solid W(C10H9)(allyl)(CO)2 (C10H9 has SMILES Cc1cc2cccc[c-]2c1), molecular crystal, space group P21/c, 4 formula units per primitive cell, hypothetical packing copied from the Mo analogue by r2SCAN-D4//rev-vdW-DF2 (remark: the same calculation in rev-vdW-DF2 missed its lab check on differences between like compounds) → sublimation energy excluding zero-point and thermal contributions 107.4 kJ mol⁻¹, estimated sublimation enthalpy ΔH_sub at 298 K (static ΔE_sub − 2RT) 102.4 kJ mol⁻¹, static sublimation energy (D4 dispersion term only) 66.3 kJ mol⁻¹
amorphous InGaZnO4 of low density (4.75 g/cm³), Ga atom (bonded to 4 O; 3.26 Å from the defect) at interstitial H (charge -1; as H on metal; nearest metals Zn at 1.7 Å, In at 2.1 Å, Zn at 2.9 Å, In at 2.9 Å and Ga at 3.3 Å) by LAK on r2SCAN geometries (remark: such values missed their lab check; a learned potential made the glass; usually not the lowest form at this charge) → quadrupole interaction constant C_Q of the ⁷¹Ga nucleus -7.9 MHz
cubic diamond (C), point defect Cu_C, spin magnetic moments of 2 and 3 μB in charge states +1 and 0, respectively by DD-r2SCAN + one-dimensional multiphonon theory with HSE06 coupling (remark: the spin is unsure; from an extrapolated curve; other routes probably dominate; such values missed their lab check badly, and real capture can be far faster) → hole capture cross section by direct multiphonon emission at room temperature for the defect in charge state 0 5.2e-21 cm²
amorphous SiO2 film surface with an areal OH density of 4.1/nm², Mo(CO)6 adsorbed on a full inhibitor layer of CF3COOH (bound by CF3COOH + OH* → C2O2F3* + H2O; 3.4 per nm²), cell footprint 1.45 nm², gas pressure set to 10 Pa by transition-state theory on ωB97M-V//r2SCAN+rVV10 (remark: not checked against measurements; one patch of a glass that a learned potential made; the slab has a lower form; with estimated vibrations) → log10 of the fractional coverage of physisorbed or chemisorbed intact molecules in equilibrium with the gas at 250 °C, not counting reactions -7.3
initially bare bixbyite Y2O3(111) surface after replacement of 6.2 O/nm² with Cl (2 Cl per O replaced), 1.94 nm² supercell by r2SCAN+rVV10 (remark: a rebuilt layer, which a real surface needn't reach) → highest occupied state of the slab's upper half relative to the vacuum level -8.26 eV, E_CBM − E_vac for the slab's top half -3.84 eV
diamond cubic Si (space group Fd-3m), point defect Zr_i, spin magnetic moments of 2 and 3 μB in charge states +2 and +1, respectively by HISS (remark: the spin is unsure; such values missed their lab check) → ΔE_rel at q = +2, initial geometry q = +1 0.08 eV, Huang–Rhys S of the final charge state +2 after a vertical transition at the geometry of charge state +1 3.0, accepting-mode phonon energy ħΩ for charge state +2, along the +2/+1 configuration coordinate 28 meV, ΔE_rel at q = +1, initial geometry q = +2 0.08 eV, Huang–Rhys S of the final charge state +1 after a vertical transition at the geometry of charge state +2 2.8, accepting-mode phonon energy ħΩ for charge state +1, along the +2/+1 configuration coordinate 29 meV
m-HfO2, point defect La_Hf, charge 0, spin 1/2, about C1 symmetry, nucleus: O with 3 Hf at 2.05 to 2.14 Å, 4.93 Å from the atom with the most spin by r2SCAN on HSE06 geometries → quadrupolar coupling constant χ of oxygen-17 0.59 MHz, net spin within the atom's Voronoi cell 0.019 electrons
amorphous phase of In-Ga-Zn-O with 2:1:1 cation stoichiometry, O atom (bonded to 3 In and 1 Ga; 3.96 Å from the defect) at interstitial H (charge -1; as H on metal; nearest metals Ga at 1.6 Å, In at 2.1 Å, Ga at 2.9 Å, Ga at 3.3 Å and Ga at 3.7 Å) by HSE06 on r2SCAN geometries (remark: such values missed their lab check; a learned potential made the glass; usually not the lowest form at this charge; includes a lasting rearrangement of the glass; the sign means little, as η is near 1) → C_Q (e²qQ/h) of ¹⁷O -1.90 MHz
diamond-cubic Ge (space group Fd-3m), Al_Ge-N_Ge associate, using measured cell parameters, net charge -2 by r²SCAN → ⟨q_Bader⟩ over 2 Ge atoms at 2.5 Å from the defect centre 0.52 e, QTAIM charge of a single Ge atom 2.8 Å away from the defect centre -0.40 e, QTAIM charge of a single Ge atom 3.1 Å away from the defect centre -0.01 e, ⟨q_Bader⟩ over 2 Ge atoms at 3.2 Å from the defect centre -0.41 e, ⟨q_Bader⟩ over 2 Ge atoms at 3.8 Å from the defect centre -0.02 e, ⟨q_Bader⟩ over 2 Ge atoms at 3.9 Å from the defect centre -0.01 e
clean TiN(100), TiCl4 adsorbed on a full inhibitor layer of aniline (bound by aniline → C6H6N* + ½ H2; 4.5 per nm²), cell footprint 1.78 nm², gas pressure set to 10 Pa by transition-state theory on r2SCAN+rVV10 (remark: not checked against measurements; its electronic state is in doubt; the adsorbed precursor has a lower state, perhaps behind a barrier; with estimated vibrations) → log10 of the fractional coverage of physisorbed or chemisorbed intact molecules in equilibrium with the gas at 250 °C, not counting reactions -8.9
unimolecular decomposition of the free MoCl(CO)5 cation to Cl + Mo(CO)5⁺ by ωB97M-V//ωB97X-D3(BJ) (remark: not checked against measurements; far from the other functionals) → fragmentation energy at 0 K 3.02 eV
individual Mo adatom on Rh(111) in the presence of 0.25 ML of coadsorbed O by GGA-PBEsol (remark: the same calculation in r2SCAN+rVV10 missed its lab check on metal adatoms; the added element's arrangement is assumed; one such structure, met by chance) → adsorption energy from the free atom, once it has entered or rearranged the surface -7.918 eV
SiC (space group P6_3mc), boron replacing carbon at the silicon-core 30° Shockley partial basal dislocation, 4H polytype, Burgers vector 1/3⟨1-100⟩, line along ⟨11-20⟩, glide plane (0001), core structure: glide set, with its core atoms paired along the line, one defect per 12.3 Å of line by HSE06 on r2SCAN geometries (remark: the same calculation in r2SCAN missed its lab check in Si) → segregation energy to the dislocation with E_F at VBM + 0.72 eV, sign chosen so that positive means attraction 1.74 eV, segregation energy to the dislocation with E_F at VBM + 2.96 eV, sign chosen so that positive means attraction 0.54 eV
N_O in amorphous In-Ga-Zn-O (In:Ga:Zn = 2:1:3) by HISS (remark: a learned potential made the glass; not checked against measurements, and a related check on crystals missed) → σ of ε(+1/-1) over sites 0.36 eV, std. dev. among sites of the +1/-1 transition energy level w.r.t. the VBM 0.33 eV
an adlayer of CH3 on Ru(10-11), 0.93 nm² cell by rev-vdW-DF2 → ΔE_ads per adsorbate (mean, 1.1 nm^-2, negative = exothermic) -2.65 eV, ΔE_ads per adsorbate (mean, 3.2 nm^-2, negative = exothermic) -2.63 eV, ΔE_ads per adsorbate (mean, 5.4 nm^-2, negative = exothermic) -2.45 eV, ΔE_ads per adsorbate (mean, 7.6 nm^-2, negative = exothermic) -2.28 eV, ΔE_ads per adsorbate (mean, 8.6 nm^-2, negative = exothermic) -2.18 eV, ΔE_ads per adsorbate (mean, 9.7 nm^-2, negative = exothermic) -2.12 eV
gas-phase reaction BiH2(NH2) → BiH + NH3 by ωB97M(2)//PBE0-D3(BJ) (remark: not checked against measurements; the products need a change of spin) → ΔH‡ (298 K), one step 155.2 kJ mol⁻¹
NbF on Si-terminated NbSi2(10-12) by RPBE//rev-vdW-DF2 (remark: the same calculation in rev-vdW-DF2 missed its lab check) → formation energy E_f with respect to solid niobium and gaseous HF and H2 -1.88 eV
bare Co(0001) slab, reaction CoCp2 → Co(C5H5)* + C5H5* (CoCp2 = bis(cyclopentadienyl)cobalt), surface cell area 0.84 nm² by RPBE//r2SCAN+rVV10 (remark: r2SCAN+rVV10 missed its lab check on barriers; from a constrained structure, not a true saddle) → transition-state energy referenced to the reactants at infinite separation 1.25 eV
the gas-phase reaction IrH(PF3)4 → IrH(PF3)3 + PF3 by ωB97M-V//PBE0-D3(BJ) (remark: not checked against measurements) → BDE_298 168.7 kJ mol⁻¹, reaction Gibbs energy, Δ_rG, at T = 298 K and p = 1 bar 108 kJ mol⁻¹, reaction Gibbs energy, Δ_rG, at T = 500 K and p = 1 bar 65 kJ mol⁻¹, reaction Gibbs energy, Δ_rG, at T = 700 K and p = 1 bar 23 kJ mol⁻¹
amorphous phase of In-Ga-Zn-O with 4:1:1 cation stoichiometry, O atom (bonded to 2 In and 2 Zn; 3.71 Å from the defect) at interstitial H (charge -1; as H on metal; nearest metals Zn at 1.8 Å, In at 1.8 Å, In at 2.8 Å, Ga at 2.9 Å and In at 3.0 Å) by HSE06 on r2SCAN geometries (remark: such values missed their lab check; a learned potential made the glass; usually not the lowest form at this charge) → C_Q (e²qQ/h) of ¹⁷O 2.89 MHz
wurtzite GaN (space group P63mc), Mn on Ga's site next to a vacancy of Ga, net spin 5 μB at charge 0 and 4 μB at charge -1 by r²SCAN (remark: the spin is unsure; a lower electronic state was found; such values missed their lab check) → PL band width W(0 K) for electron capture by the 0 state 0.31 eV, 0 K emission peak width (FWHM) for capture of a VBM hole by the -1 charge state 0.33 eV
CH4/Cu2O(111), clean surface, undissociated, 0.81 molecules/nm² by r2SCAN+rVV10 (remark: distant slab atoms move, so it may depend on the cell's size; the surface is metastable, as it has a lower form) → adsorption energy, negative when adsorption is favourable -0.33 eV
ZrO2:Ti (Pca2₁, Ti on 25% of cation sites), σ = 0, Zr24Ti8O64 SQS (one configuration), homogeneous P reversal through Pbcm, O anions traversing the metal planes by DFT-LDA (remark: the same calculation in r2SCAN+rVV10 missed its lab check; real films switch at far lower fields) → intrinsic coercive field from max. dE/dP along the path, forward switching 12.0 MV/cm, theoretical intrinsic coercivity from the steepest slope of the polarization-reversal path, backward 12.1 MV/cm
θ-TaN (space group P-6m2), Ga migration by the vacancy mechanism, path: the lowest for long-range travel within one plane, on Ta's site, paired with a vacancy of Ta by RPBE (remark: a rival form or path lies close; not checked against measurements) → pressure derivative of the migration barrier, dE_m/dP 4.2 Å3, dE_m/dε for in-plane biaxial strain, (001) plane (ε > 0 in tension) -101 meV/%, smallest signed change in migration barrier per unit tensile strain over all orientations, uniaxial stress along [100] -57 meV/%, maximum strain derivative of the migration barrier over orientations, uniaxial stress along [100] (tensile strain positive) 6 meV/%
orthorhombic-phase (100) Hf0.5Zr0.5O2 on top of a-SiO2, Hf atom (bonded to 6 O at 2.05 to 2.10 Å; 2.3 Å from the defect's centre; 4.2 Å into the orthorhombic Hf0.5Zr0.5O2 from the interface) at an O vacancy (charge +2; 3.0 Å into the orthorhombic Hf0.5Zr0.5O2 from the interface) in a stack by HSE06 ΔSCF (remark: atoms' shifts narrowly missed their lab check; one small model of the interface; the alloy is an ordered stand-in; the frozen core made Hf's shifts 21% too large in test molecules) → core-level Hf 4f binding-energy shift (relative to the mean line inside the orthorhombic Hf0.5Zr0.5O2 without the defect) 0.30 eV
Rb2LaNb2O7 (space group Cmcm), structure relaxed with r2SCAN, axes chosen so that a > b > c by GGA-PBEsol → ballistic conductance per unit area across the (111) plane 0.187 ×10¹⁵ S/m²
Nb3 cluster adsorbed on monolayer MoS2, without surface reaction by GGA-PBEsol (remark: the same calculation in r2SCAN+rVV10 missed its lab check; rests on an intact structure that is metastable against reacting with the surface) → energy of the heaped or upright form less the flat-lying form 2.04 eV
InMe3 adsorbed on amorphous Si3N4 with 4.3 NH2 and 4.3 NH per nm², coverage 0.86 per nm², reacted: split into InC2H6 (on N) and CH3 (on Si), 1 In-C bond opened by ωB97M-V//r2SCAN+rVV10 (remark: not checked against measurements; one small patch, and a learned potential made the glass; the surface is metastable, as it has a lower form; other products may be lower) → reactive adsorption energy E_ads vs. gas-phase adsorbate (more negative = stronger binding) -2.45 eV
wurtzite Ga0.75Sc0.25N containing 12.5 at.% lanthanum relative to total cations, no applied stress, one quasirandom Ga30Sc12La6N48 supercell, single-domain homogeneous reversal by way of the h-BN-type structure by GGA-PBEsol (remark: the same calculation in r2SCAN+rVV10 missed its lab check; real films switch at far lower fields) → intrinsic coercive field from max. dE/dP along the path, forward switching 19.0 MV/cm, theoretical intrinsic coercivity from the steepest slope of the polarization-reversal path, backward 20.3 MV/cm
the reaction Al(C2H5)F* → Al(C2H5)* + F* on Al-terminated γ-TiAl(110) by rev-vdW-DF2 → Al–F distance in the transition state, breaking bond 3.68 Å, abs(ν_imag) at the TS, rigid slab 45 1/cm, E_ZPE(TS) − E_ZPE(IS) -0.01 eV
α-Al2O3(0001) slab with a fluorinated surface holding 15.3 F per nm², ligand transfer F* + BCl3 → Cl* + BFCl2, which hands Cl to a top Al atom (originally bonded to 3 O and 3 F), 1.37 nm² supercell by RPBE//r2SCAN+rVV10 (remark: r2SCAN+rVV10 missed its lab check on barriers; a surface atom is also pulled from its site) → barrier height measured from the adsorbed state 2.73 eV, energy of the TS referenced to the separated reactants 2.91 eV, reverse reaction barrier with the products still adsorbed 1.21 eV, overall barrier including desorption (largest rise from any state to a later one) 2.91 eV
AlN(0001) fully covered by NH2 and NH3 in a 3:1 ratio, one per top Al site, reaction N-H* + Ru(acac)2(CO)2 → N-Ru(acac)(CO)2* + Hacac (Ru(acac)2(CO)2 = bis(acetylacetonato)dicarbonylruthenium), surface cell area 1.00 nm² by HSE06-D3(BJ)//r2SCAN+rVV10 (remark: not checked against measurements; the polar slab has an unscreened field) → ΔE, separated reactants → adsorbed products 0.50 eV, reaction energy to the fully separated products, referenced to the separated reactants 0.85 eV, overall reaction energy, separated reactants to separated products (annealed surface) -0.51 eV, byproduct desorption energy, E_des 0.35 eV